| Crystal | System | Functional | Remark | Electronic reaction energy [eV] | Reaction free energy with each gas at 1 bar (200 °C) [eV] | Reaction free energy with each gas at 1 bar (300 °C) [eV] | Reaction free energy with each gas at 1 bar (400 °C) [eV] |
|---|---|---|---|---|---|---|---|
| reaction 1/3 [CuCl]3(g) + 1/2 SiH4(g) → Cu(s) + 1/2 SiCl2(g) + H2(g) | - | r²SCAN+rVV10//rev-vdW-DF2 | this method missed its lab check, putting depositions too far uphill | -0.30 | -0.70 | -0.77 | -0.85 |
| reaction MoO2(acac)2(g) + 11/2 O2(g) → Mo(s) + 10 CO(g) + 7 H2O(g) | acac: acetylacetonate | RPBE//rev-vdW-DF2 | this method missed its lab check, putting depositions too far uphill | -11.05 | -19.53 | -21.16 | -22.78 |
| reaction Hf(CH3)2Cp2(g) + SiHCl3(g) + 8 H2(g) → HfSi(s) + 9/2 C2H4(g) + 3 CH4(g) + 3 HCl(g) | - | r²SCAN+rVV10//rev-vdW-DF2 | this method missed its lab check, putting depositions too far uphill | 0.16 | 0.00 | -0.24 | -0.44 |
| the reaction WOF4(g) + CH3OH(g) → W(s) + CO2(g) + 4 HF(g) | - | RPBE//rev-vdW-DF2 | this method missed its lab check, putting depositions too far uphill | 2.81 | 0.84 | 0.46 | 0.08 |
| the reaction Ir(acac)(CO)2(g) + 1/2 CH3OH(g) → Ir(s) + Hacac(g) + 1/2 HCHO(g) + 2 CO(g) | Hacac: acetylacetone (enol), acac: acetylacetonate | rev-vdW-DF2 | this method missed its lab check, putting depositions too far uphill | 1.65 | 0.03 | -0.26 | -0.55 |
| the reaction CoH(PF3)4(g) + 1/4 HCHO(g) → Co(s) + 4 PF3(g) + 1/4 CH4(g) + 1/4 H2O(g) | - | optB88-vdW//rev-vdW-DF2 | this method missed its lab check, putting depositions too far uphill | 1.47 | -1.21 | -1.73 | -2.24 |
| reaction Ni(iPr-amd)2(g) + 4 SiH3Cl(g) → NiSi2(s) + 2 CH3CH(CH3)NCHCH3(g) + 2 SiCl2(g) + 2 CH3CN(g) + C2H2(g) + 8 H2(g) | iPr-amd: N,N'-diisopropylacetamidinate | r²SCAN+rVV10//rev-vdW-DF2 | this method missed its lab check, putting depositions too far uphill | 7.89 | -0.02 | -1.43 | -2.85 |